| crystal | symmetry | case | functional | substitution energy [eV] |
|---|---|---|---|---|
| MgY2N | P63/mmc | Ni_Mg, on 1 of 8 sublattice sites | PET-OMat-S (machine-learned potential) | 0.8 |
| Sn3Ge3Si2 | Pmm2 | C substituting for Si (next to 2 Ge and 2 Sn), 1 in 8 | r2SCAN | 2.5 |
| BaIn4Ge2 | P42/mnm | Si_Ge, on 1 of 8 sublattice sites | HSE06 | 0.5 |
| B2 PdIn | - | Bi_Pd, on 1 of 16 sublattice sites | HSE06 | 3.3 |
| Ba3Sb2O | Pbam | Te_Sb (site 2 of 2), on 1 of 16 sublattice sites | HSE06 | -0.6 |
| wurtzite-derived zinc silicon nitride | - | Sn_Si, on 1 of 8 sublattice sites | MACE-MPA-0 (machine-learned potential) | 4.0 |
| Y2HfN3 | I4/mmm | La substituting for Y, 1 in 10 | r2SCAN | 1.7 |
| SrZn2Al5 | Immm | Ga substituting for Al (7-fold site), 1 in 20 | PBEsol | -0.1 |